Calculated properties

gaseous Si(OH)4⁺, doublet, cation of: tetrahydroxysilane; ωB97X-D3(BJ); charge on the Si atom from Hirshfeld population analysis (HPA): 0.71 e; algebraically smallest sum of Hirshfeld atomic charges over one hydroxo ligand: -0.03 e; highest Hirshfeld charge on an OH ligand: 0.17 e; Hirshfeld ρ_s(Si): 0.01; minimum Hirshfeld spin population ρ_s of an individual OH ligand: 0.00; max. Hirshfeld spin on one OH ligand: 0.49
gaseous SiH2(NEt2)2, name: bis(diethylamino)silane (BDEAS); ωB97X-D3(BJ); charge on the Si atom from Hirshfeld population analysis (HPA): 0.37 e; Hirshfeld partial charge of each terminal H ligand at the Si center: -0.09 e; Hirshfeld charge on each diethylamido ligand: -0.09 e
gaseous SiEt2⁻, doublet, anion of: diethylsilicon; ωB97X-D3(BJ); charge on the Si atom from Hirshfeld population analysis (HPA): -0.35 e; Hirshfeld partial charge of each Et group: -0.33 e; Hirshfeld ρ_s(Si): 0.79; Hirshfeld spin population on each ethyl ligand: 0.11
gaseous SiH3Ph, name: phenylsilane; ωB97X-D3(BJ); charge on the Si atom from Hirshfeld population analysis (HPA): 0.31 e; Hirshfeld partial charge of each terminal H ligand at the Si center: -0.08 e; Hirshfeld charge on the phenyl ligand: -0.08 e
gaseous SiH2(nBu)⁻, singlet, anion of: butyldihydridosilicon; ωB97X-D3(BJ); charge on the Si atom from Hirshfeld population analysis (HPA): -0.34 e; Hirshfeld partial charge of each terminal H ligand at the Si center: -0.16 e; Hirshfeld charge on the butyl ligand: -0.33 e
gaseous SiH2, name: silylene; ωB97X-D3(BJ); charge on the Si atom from Hirshfeld population analysis (HPA): 0.20 e; Hirshfeld charge on each H atom: -0.10 e
gaseous SiCl3(Me-amd)⁺, doublet, cation of: trichloro(N,N'-dimethylacetamidinato)silane; ωB97X-D3(BJ); charge on the Si atom from Hirshfeld population analysis (HPA): 0.38 e; lowest net atomic charge on Cl from Hirshfeld population analysis: -0.09 e; most positive Hirshfeld charge on a single Cl atom: -0.06 e; Hirshfeld charge on the N,N'-dimethylacetamidinato ligand: 0.82 e; Hirshfeld ρ_s(Si): 0.02; lowest integrated spin density on a single Cl atom (Hirshfeld partitioning): 0.00
gaseous SiH2(OMe)2, name: dimethoxysilane; ωB97X-D3(BJ); charge on the Si atom from Hirshfeld population analysis (HPA): 0.44 e; Hirshfeld partial charge of each terminal H ligand at the Si center: -0.08 e; Hirshfeld charge summed over the atoms of a single methoxo ligand: -0.14 e